crystal  case  theory  remark  result
amorphous ternary oxide containing gallium and zinc in a mole ratio of 1 to 2  Ga atom (bonded to 4 O; 2.62 Å from the defect) at interstitial H (charge -1; as a hydroxyl; nearest metals Zn at 2.3 Å, Zn at 2.4 Å, Ga at 2.6 Å, Ga at 2.6 Å and Ga at 2.9 Å)  r2SCAN  not checked against measurements; a learned potential made the glass; metals trap two of the electrons, and in HSE06 such forms are almost never as stable as charge +1; without the cell's charged background, about 0.2 eV higher per unit of positive charge; with the core hole its sign may differ  initial-state chemical shift of the Ga 1s binding energy from its mean in the defect-free film -0.17 eV; initial-state chemical shift of the Ga 1s XPS binding energy from the same atom's defect-free value -0.25 eV
Si (elemental silicon)  point defect Pd_Si  r2SCAN with HSE06 band edges  a further charge may be stable  q_max (stable charge states) 0.00 e; lower end of the stable charge-state range -1 e